Computed values

ordered Zn₀.₇₅Cd₀.₂₅Te in Amm2, no. 38 by DFT (r2SCAN) (remark: without LO-TO splitting) -> top zone-centre optical mode 184 cm-1
RuCoPbO₆ in P312, no. 149, at 8 gigapascals by DFT-PBEsol -> electronic density of states near the Fermi level (within about 0.2 eV) 0.468 states/eV per atom, spin polarization around the Fermi energy 28.63 %, maximum local spin moment 0.535 Bohr magnetons